Al10CoMo (R-3) by PET-OMat-S (machine-learned potential) => frequency of the lowest Γ-point optical mode (negative values denote imaginary frequencies) 108.1 1/cm
BeSiZr (P6_3/mmc), ε_biax = -0.75% in the (10-10) plane by r²SCAN => frequency of the lowest Γ-point optical mode (negative values denote imaginary frequencies) 184.6 1/cm
CHf5N4 (R-3m) by MACE-MPA-0 (machine-learned potential) => frequency of the lowest Γ-point optical mode (negative values denote imaginary frequencies) 70.56 1/cm
Mg4TeSSe2 (Pm) by MACE-MPA-0 (machine-learned potential) => frequency of the lowest Γ-point optical mode (negative values denote imaginary frequencies) 48.31 1/cm
RhO2, sheet by GGA-PBE => frequency of the lowest Γ-point optical mode (negative values denote imaginary frequencies) 446.5 1/cm
CuAu-ordered GaInSb2 (P-4m2), ε_biax = +1% in the (001) plane by LDA => frequency of the lowest Γ-point optical mode (negative values denote imaginary frequencies) 43.50 1/cm
cubic Br3CsSn by GGA-PBE => frequency of the lowest Γ-point optical mode (negative values denote imaginary frequencies) -34.63 1/cm
AgO (P4_2/mmc), ε_biax = +1.6% in the (001) plane by PET-OMAD-S (machine-learned potential) => frequency of the lowest Γ-point optical mode (negative values denote imaginary frequencies) 116.7 1/cm
Ba2NbSnSe6 (P4/mmm) by SevenNet-l3i5 (machine-learned potential) => frequency of the lowest Γ-point optical mode (negative values denote imaginary frequencies) -138.4 1/cm
Hg2SSe (P3m1), -1% biaxial strain in the (0001) plane by WC => frequency of the lowest Γ-point optical mode (negative values denote imaginary frequencies) 21.52 1/cm
I2KTl (P-3m1) by RPBE => frequency of the lowest Γ-point optical mode (negative values denote imaginary frequencies) 20.38 1/cm
O3PbSn (P4mm) by GGA-PBEsol => frequency of the lowest Γ-point optical mode (negative values denote imaginary frequencies) -65.93 1/cm